Computed values

r²SCAN gives MoNi₂Si₃ (Pmc2₁) a unit-cell parameter a of 3.414 Å, a b-axis length of 8.658 Å and a c-axis length of 5.187 Å.

HSE predicts that the (112̄0) face of ordered In₀.₇₅Ga₀.₂₅P₀.₂₅As₀.₇₅ (P3m1) (d_slab = 8.4 Å) has an electron affinity (EA) of 3.69 eV.

HSE gives Mn_Cu in AuCu₃ (P6₃/mmc) (1 of 18 replaced) an energy of substitution of -0.32 eV.

mBEEF predicts that gamma-TiAl (P4/mmm) has a D(E) averaged from about 0.4 eV below to about 0.4 eV above EF of 0.790 states/eV per atom.

HSE predicts that CeRu2P2 (I4/mmm) has a calculated band-gap energy of 0.00 eV.

HISS predicts that the (010) face of CaBiO₃ (P2₁/c) (d_slab = 9.0 Å) has a calculated direct gap Eg,dir of 2.727 eV.

HSE12 gives InN (F-43m) a calculated maximum gap around the Fermi energy of 0.873 eV and a calculated gap between the highest occupied and lowest unoccupied levels of 0.873 eV. Experimentally, it has a band gap of 0.61 eV (zincblende, direct).

optPBE-vdW gives a neutral Al-on-Ti antisite (site 1 of 2) in Ti2Ir2Co2ZnAl (P-4m2) (32-atom cell) a D(E) averaged from about 0.4 eV below to about 0.4 eV above EF of 0.452 states/eV per atom, a spin polarization ratio near the Fermi energy of 34.51 %, a total magnetization of the cell of 3.14 μ_B and a largest local spin magnetic moment μ_spin of 0.518 μ_B.

r²SCAN gives Cu_Si in chalcopyrite cadmium silicon phosphide (1 of 10 replaced) (remark: doubtful: the moment doesn't fit the electron count, so bands are partly filled on this k-mesh) a total magnetization of the cell of 0.750 μ_B and a largest local spin magnetic moment μ_spin of 0.117 μ_B.

GGA-PBEsol gives RuWPt₄Al₈ (C2/m) an E_form of -0.76 eV per atom.

DFT-LDA gives the (100) face of U₂Ni₂Sn (P4/mbm) (d_slab = 6.7 Å) (remark: doubtful: it includes the strain energy of another functional's geometry) a surface energy per unit area of 1.93 J m⁻².

r²SCAN gives the (110) face of NbPdGa (I4mm) (d_slab = 8.2 Å) an average nearest-neighbor distance ⟨dNN⟩ of 2.606 Å, a slab thickness d between the centres of the outermost atoms of 6.597 Å and a smallest interatomic separation of 2.486 Å.

HSE12 gives BaMg₁₁Zn (P1̄) a D(E) averaged from about 0.4 eV below to about 0.4 eV above EF of 0.368 states/eV per atom.

r²SCAN gives strontium thiogallate (SrGa₂S₄) (I422) an E_form of -1.35 eV per atom.

DFT-LDA gives CsB₃H₃ (Fm3̄m) a calculated maximum gap around the Fermi energy of 4.093 eV and a calculated gap between the highest occupied and lowest unoccupied levels of 4.093 eV.

GGA-PBEsol predicts that the (110) surface of Ti2WCu (P4/mmm) (4.5 Å film) has a surface energy per unit area of 2.27 J m⁻².